Calculated properties

crystal & symmetry & system & theory & remark & result \\
\hline
magnesium oxide & Fm-3m & substitutional platinum impurity at the magnesium site (Pt_Mg), total spin moment of 1 μB in the -1 charge state and 0 μB in the -2 charge state & HISS + one-dimensional multiphonon theory with HSE06 coupling & the carrier changes its orbital on the way; one vibration describes it poorly; such values missed their lab check badly, and real capture can be far faster & σ_n(T = 300 K) for direct multiphonon capture of an electron at a defect of charge -1 7.7e-22 cm² \\
vanadium nitride & P-6m2 & substitutional cadmium impurity at the vanadium site (Cd_V) & r2SCAN meta-GGA & not checked against measurements; a structure wasn't relaxed in its final electronic state & heat of solution of cadmium (references: bulk Cd and bulk V) 7.10 eV \\
atomic Pd adsorbed on the Si-terminated (100) facet of PdSi (structure type MnP) & - & ideal bulk termination & r2SCAN meta-GGA & this method missed its lab check on pure metals' adatoms; its lowest form is Pd on Si's site plus Si adatom; a lower path may exist; a lower form of the defect may exist; may not be converged with the cell's size; another, rearranged cut of this plane is lower; this ideal face wouldn't be stable in equilibrium & E_m (⊥ [010]) 0.65 eV; activation energy for diffusion perpendicular to [010] (formation + migration), stoichiometric crystal at 300 °C 1.00 eV; migration barrier across [010] relative to the lowest metastable state on the path 0.45 eV; E_TS − E(unreconstructed defect) for migration across [010] 0.45 eV \\
HCOO on Mo(321) with 7.2 preadsorbed Cl atoms per nm² & - & 1.11 nm² of surface per periodic cell & RPBE//rev-vdW-DF2 & the same calculation in rev-vdW-DF2 missed its lab check on clean surfaces & formation energy (gas-phase references: H2O, CH4, H2) 1.93 eV; shift in adsorption energy vs. the clean surface (positive if weaker) 1.65 eV \\
dimerized Si(100) (2×1) with a single H chemisorbed on every dimer atom & - & one impact of a neutral 25 eV Ar atom, normal incidence, b(H) = 0.35 Å and b(Si) = 0.28 Å, with H 1.4 Å above the top and Si at it, T_s = 0 K & RPBE on r2SCAN geometries & not checked against measurements; not converged with the k-mesh; one trajectory, not a mean & post-impact energy of the relaxed slab and all species leaving it, kinetic energy excluded, with respect to the original slab and the isolated projectile 7.25 eV \\
bixbyite indium oxide & Ia-3 & substitutional silicon impurity at the indium site paired with interstitial oxygen (Si_In–O_i), charge +1, C1 symmetry, local vibrational mode: the 4th highest of 5 found about its light atoms & r2SCAN meta-GGA & its lab check passed, but had no case like this & mode frequency (harmonic) 678 1/cm; harmonic LVM frequency ω with ³⁰Si instead of ²⁸Si as the defect Si atom 674 1/cm; harmonic frequency ω with the defect oxygen atom labeled as ¹⁸O instead of ¹⁶O 675 1/cm; harmonic wavenumber after ¹⁶O → ¹⁸O isotopic substitution of one oxygen atom 1.76 Å from the defect's silicon 667 1/cm \\
gas-phase abstraction Rh(EtCp)(chd) + Br → Rh(cyclo[CH2CHCHCHCHCH])(EtCp) + HBr & - & chd: 1,3-cyclohexadiene & PBE0-D3(BJ)//ωB97X-D3(BJ) & the same calculation in ωB97M-V missed its lab check on transition metals' reaction enthalpies & enthalpy of reaction at 298 K -23.4 kJ mol⁻¹ \\
Al,H-codoped t-Hf0.5Zr0.5O2 (P42/nmc) with 6.25% Al on the cation sublattice and 3.12% H on the anion sublattice & - & cell and ions relaxed to zero stress, single Hf15Zr15Al2O62H2 SQS cell & DFT (PBEsol) & not checked against measurements; the tetragonal cell is distorted, and is tetragonal only on average & smallest of the three pseudocubic lattice parameters 5.049 Å; intermediate axis length of the pseudocubic unit cell 5.058 Å; maximum pseudocubic lattice parameter 5.192 Å \\
additional F atom in a-Ta50Si20N30 & - & in one cell, at the highest saddle of the easiest endless path, with nearby atoms Ta 2.02, Si 2.27, Ta 2.36, Ta 2.50 Å away & r2SCAN meta-GGA & a learned potential made the glass & imaginary wavenumber of F with the host held fixed, lowest of its three modes 171 1/cm; F local vibrational mode (LVM) frequency (middle of three, fixed host) 250 1/cm; F vib. freq. (highest of 3, fixed host) 453 1/cm \\
baddeleyite (zirconia) & - & interstitial oxygen (O_i), total spin moment of 0 μB in the 0 charge state and 1 μB in the -1 charge state & r2SCAN meta-GGA & one charge is never the lowest (negative U); this method missed its lab check & (0/-1) CTL above the VBM 1.99 eV; (0/-1) CTL below the CBM 2.16 eV \\
zinc-blende indium phosphide & F-43m & substitutional tin impurity at the indium site paired with a phosphorus-site vacancy (Sn_In–V_P), charge 0, atom: P with 3 In at 2.56 to 2.57 Å and 1 Sn at 2.64 Å, 2.6 Å from the defect & PBEsol ΔSCF on r2SCAN geometries & such values missed their lab check, which had only other elements; one k-point can split like atoms by about 0.3 eV & binding-energy shift of the P 2p photoemission peak from its position in the defect-free material -0.03 eV \\
unmodified silver (111) & - & ordered monolayer of the thiol C11H25NS (R-SH → RS* + ½ H2, R = 11-aminoundecyl), 3.97 molecules/nm², 2 per cell & BEEF-vdW on rev-vdW-DF2 geometries & not checked against measurements & work function of the bare surface 4.67 eV \\